Simulation summary

Compound, Space group, System, Functional, Remark, Result
AlB2-type CaSi2, P6/mmm, at 5 GPa, r2SCAN meta-GGA, -, density of states within about 0.2 eV of the Fermi level 0.457 states/eV per atom; mean Fermi velocity 6.785 10⁵ m/s
IrBa, R3̄m, -, r2SCAN meta-GGA, "doubtful: the run may have ended in a false, metastable or unconverged electronic or spin state", density of states within about 0.2 eV of the Fermi level 0.733 states/eV per atom; mean Fermi velocity 3.320 10⁵ m/s; spin polarisation near the Fermi level -27.27 %
Ti₂LaSi₂C, P4/mmm, -, r2SCAN meta-GGA, -, density of states within about 0.2 eV of the Fermi level 0.403 states/eV per atom; shear modulus (Hill average) 97.22 GPa; Young's modulus (Hill average) 235.1 GPa; elastic constant C11 287.4 GPa; elastic constant C12 83.12 GPa; elastic constant C13 61.28 GPa
WB, I41/amd, on the lattice of VB, r2SCAN meta-GGA, -, density of states within about 0.2 eV of the Fermi level 0.231 states/eV per atom
BiSbTe, C2/m, P = 1 GPa, rev-vdW-DF2, -, density of states within about 0.2 eV of the Fermi level 0.220 states/eV per atom
CuPt₂Mg₃, Cmmm, -, HSE06 hybrid DFT, -, density of states within about 0.2 eV of the Fermi level 0.276 states/eV per atom
ZnNbSc₂, P4/mmm, "biaxial ε_∥ = -2.4%, (100) plane", PBEsol+SOC, -, density of states within about 0.2 eV of the Fermi level 0.927 states/eV per atom; mean Fermi velocity 2.946 10⁵ m/s
InAlZn₄Sr₂Si₂, C2, -, DFT-LDA, -, density of states within about 0.2 eV of the Fermi level 0.230 states/eV per atom
ZnY₂Si₂, Immm, -, r2SCAN meta-GGA, -, "density of states within about 0.2 eV of the Fermi level 0.626 states/eV per atom; Drude plasma energy (mean over directions) 4.201 eV; resistivity times mean free path, ρλ (mean over directions) 13.56 10⁻¹⁶ Ω m²"
FeGa, P6/mmm, -, DFT-LDA, -, density of states within about 0.2 eV of the Fermi level 0.614 states/eV per atom; spin polarisation near the Fermi level -6.97 %; largest spin moment on one atom 1.603 μB
barium plumbate, R3m, -, PBEsol+SOC, -, density of states within about 0.2 eV of the Fermi level 0.356 states/eV per atom
AlHfSr₂O₆, Fm3̄m, -, SCAN, -, density of states within about 0.2 eV of the Fermi level 0.445 states/eV per atom
InAuMg₄, I422, -, HSE06 hybrid DFT, -, density of states within about 0.2 eV of the Fermi level 0.336 states/eV per atom
Ru₅NiPd₂, I4/mmm, -, r²SCAN+rVV10, -, density of states within about 0.2 eV of the Fermi level 1.290 states/eV per atom
In4BAs5, R3m, on the lattice of Ga4BAs5, r²SCAN+rVV10, -, density of states within about 0.2 eV of the Fermi level 0.041 states/eV per atom
SnAuTi₄C₂, P6̄m2, at the lattice parameters of V₄AuSnC₂, rVV10, -, density of states within about 0.2 eV of the Fermi level 0.660 states/eV per atom
platinum monoboride, Cmcm, at the lattice parameters of NiB, r2SCAN meta-GGA, -, density of states within about 0.2 eV of the Fermi level 0.163 states/eV per atom; mean Fermi velocity 9.351 10⁵ m/s
InZrSc, I4mm, -, HISS, -, density of states within about 0.2 eV of the Fermi level 0.443 states/eV per atom; mean Fermi velocity 4.897 10⁵ m/s
ZnCuPdLa, R3m, "(112̄0)-plane biaxial strain: -3.6%, cell clamped out of plane", HSE06 hybrid DFT, -, "density of states within about 0.2 eV of the Fermi level 0.443 states/eV per atom; mean Fermi velocity 6.173 10⁵ m/s; energy relative to the unstrained cell 29.89 meV/atom; mean in-plane stress, positive in tension -7.050 GPa"
Cu₄AuZr, F4̄3m, "biaxial ε_∥ = +1.6%, (111) plane", r2SCAN meta-GGA, -, "density of states within about 0.2 eV of the Fermi level 0.530 states/eV per atom; energy relative to the unstrained cell 6.336 meV/atom; mean in-plane stress, positive in tension 4.391 GPa"
Sn₂ZnLa, P4/nmm, -, HISS, -, density of states within about 0.2 eV of the Fermi level 0.414 states/eV per atom; shear modulus (Hill average) 38.72 GPa; Young's modulus (Hill average) 96.02 GPa; elastic constant C11 120.2 GPa; elastic constant C12 38.47 GPa; elastic constant C13 42.29 GPa
lutetium monoxide, P6₃/mmc, -, MS-B86bl, -, density of states within about 0.2 eV of the Fermi level 0.295 states/eV per atom; mean Fermi velocity 4.360 10⁵ m/s
La3YBi4, Cmmm, -, vdW-DF2, -, density of states within about 0.2 eV of the Fermi level 0.091 states/eV per atom
WPd4, I4/m, -, vdW-DF-C09, -, density of states within about 0.2 eV of the Fermi level 0.747 states/eV per atom